DFT results

Calculations on CdO (I4/mcm) with DFT-r2SCAN yield a Bader partial charge averaged over Cd sites of 1.23 e and a Bader partial charge averaged over O sites of -1.23 e.
With DFT-r2SCAN, we obtain for Sr3In2 (C2/c) a density of electronic states at εF of 0.67 per eV per atom.
With DFT-r2SCAN, we obtain for Rb3KAu2H6 (P-3m1) an energy above hull (E_hull) of 46 meV per atom, a cohesive energy of the solid of 2.25 eV atom⁻¹, a calculated density of 4.28 g/cm^3 and an energy of formation including the spin-orbit interaction of -0.258 eV atom⁻¹.
With DFT-r2SCAN, we obtain for Ti2Mo4Si5 (Ibam) an absorption cross section per unit volume of a small sphere in water from 400 to 700 nm of 12 μm²/μm³ and an absorption cross section per unit volume of a small sphere in water from 700 to 1350 nm of 4.6 μm²/μm³.